| Compound | Space group | System | Theory | Remark | Electron effective mass [mₑ] |
|---|---|---|---|---|---|
| AuBr | P42/ncm | +2.4% biaxial strain in the (001) plane | r2SCAN+D3(BJ) | - | 0.89 |
| GeSc4Te7 | P-3m1 | -1.6% biaxial strain in the (0001) plane | DFT-PBE | doubtful: the gap is so narrow that the bands may be inverted | 0.55 |
| bismuth trifluoride (BiF3) | Fm-3m, #225 | - | DFT-PBEsol | - | 0.53 |
| Ag2HfWO6 | C2 | - | DFT-PBE | - | 0.80 |
| SiH | P-3m1 | -3% biaxial strain in the (0001) plane | DFT-r2SCAN | - | 0.29 |
| InAl5N6 | P4/mmm, #123 | - | DFT-PBEsol | - | 0.40 |
| SnTiBa2O6 | P4/mmm, #123 | +1.5% [100] uniaxial strain | revTPSS | doubtful | 0.67 |
| arsenic(III) oxide (As2O3) | P-3m1, #164 | - | PBE+D3(BJ) | - | 0.29 |